DFT results

According to transition-state theory on PBE0-D3(BJ) on r2SCAN+rVV10 geometries, one CO molecule in a-SiOCN (11 at.% H, Si40O40N18C10H14 supercell) (remark: not checked against measurements; the glass is a bond-switching model; for the intact gas, which may also react with the glass; uncertain by an order of magnitude or more; a real film may be far more permeable; in some cells the barrier is only a lower bound for its path) has a log10 permeability in mol/(m s Pa) at 25 °C (dilute-gas limit, median of 5 cells) of -27.5, a log10 permeability in mol/(m s Pa) at 200 °C (dilute-gas limit, median of 5 cells) of -22.9 and a log10 permeability in mol/(m s Pa) at 400 °C (dilute-gas limit, median of 5 cells) of -20.6.
At the transition-state theory on r2SCAN+rVV10 level, one NO molecule in amorphous SiO2 (at one cell's bottleneck, in a ring of 7 Si and 7 O atoms, centred 2.22 Å from the nearest atom of the undisturbed glass, closest contact N to O 2.51 Å) (remark: not checked against measurements; a learned potential made the glass; the search can miss sites where the gas takes an electron or reacts; uncertain by an order of magnitude or more; a real film may be far more permeable) shows a log_10 of the 25 °C dilute-gas permeability through that cell, expressed in mol s⁻¹ m⁻¹ Pa⁻¹ of -24.0, a log_10 of the 200 °C dilute-gas permeability through that cell, expressed in mol s⁻¹ m⁻¹ Pa⁻¹ of -20.8, a log_10 of the 400 °C dilute-gas permeability through that cell, expressed in mol s⁻¹ m⁻¹ Pa⁻¹ of -19.1 and a log_10 of the 900 °C dilute-gas permeability through that cell, expressed in mol s⁻¹ m⁻¹ Pa⁻¹ of -17.3.
At the transition-state theory on r2SCAN+rVV10 level, one CH4 molecule in hydrogen-free silicon oxycarbide glass with 9 atomic percent carbon (simulated as Si42C10O64) (remark: not checked against measurements; the glass is a bond-switching model; may hold only below about 10^5 Pa; uncertain by an order of magnitude or more; a real film may be far more permeable) shows a log10 permeability in mol/(m s Pa) at 25 °C (dilute-gas limit, median of 5 cells) of -37.3.
According to transition-state theory on PBE0-D3(BJ) on r2SCAN+rVV10 geometries, one CO2 molecule in porous organosilicate glass (SiCOH) with a CH3:Si ratio of 2:3 (Si27C18O45H54 model) (remark: not checked against measurements; the glass is a bond-switching model; may hold only below about 10^5 Pa; uncertain by an order of magnitude or more; a real film may be far more permeable; in some cells the gas only turns or shifts at the saddle, or the top is approximate, as no saddle converged, or a lower path may be missing, or one of the path's saddles is unconfirmed, so the barrier may be too low) has a log10 permeability in mol/(m s Pa) at 25 °C (dilute-gas limit, median of 5 cells) of -11.2.
At the transition-state theory on r2SCAN on r2SCAN+rVV10 geometries level, one Kr atom in bridged organosilica glass (SiCOH) with 25% CH2 and 75% O bridges (simulated as Si32C16O48H32) (remark: not checked against measurements; the glass is a bond-switching model; may hold only below about 10^5 Pa; uncertain by an order of magnitude or more; a real film may be far more permeable) shows a log10 permeability in mol/(m s Pa) at 25 °C (dilute-gas limit, median of 5 cells) of -34.2.
At the transition-state theory on r2SCAN+rVV10 level, one triplet O2 molecule in Si36N22C28H54 model of a-SiCN:H at 39 at% H (single-cell bottleneck, center-to-nearest-atom distance 2.04 Å in the pristine glass, closest approach 2.20 Å between O and H) (remark: not checked against measurements; the glass is a bond-switching model; the search can miss sites where the gas takes an electron or reacts; uncertain by an order of magnitude or more; a real film may be far more permeable) shows a log_10 of the 25 °C dilute-gas permeability through that cell, expressed in mol s⁻¹ m⁻¹ Pa⁻¹ of -19.1, a log_10 of the 200 °C dilute-gas permeability through that cell, expressed in mol s⁻¹ m⁻¹ Pa⁻¹ of -17.5 and a log_10 of the 400 °C dilute-gas permeability through that cell, expressed in mol s⁻¹ m⁻¹ Pa⁻¹ of -16.6.
According to transition-state theory on r2SCAN+rVV10, one CH4 molecule in C96H54 model of a-C:H at 36 at% H (at the bottleneck of one cell, 28-membered C ring, centered 1.35 Å from the nearest atom of the unperturbed glass, shortest contact H–H 1.75 Å) (remark: not checked against measurements; the glass is a bond-switching model; uncertain by an order of magnitude or more; a real film may be far more permeable) has a log_10 of the 25 °C dilute-gas permeability through that cell, expressed in mol s⁻¹ m⁻¹ Pa⁻¹ of -58.3, a log_10 of the 200 °C dilute-gas permeability through that cell, expressed in mol s⁻¹ m⁻¹ Pa⁻¹ of -42.4 and a log_10 of the 400 °C dilute-gas permeability through that cell, expressed in mol s⁻¹ m⁻¹ Pa⁻¹ of -34.3.